With rev-vdW-DF2, we obtain for SiI2CH2CHCH2 adsorbed on Co/Si-terminated CoSi2(110) (remark: some starts fell apart, so it may be short-lived) a r(C–Si) within the adsorbate of 1.89 Å and a longest Si-I bond length in the adsorbate of 2.78 Å.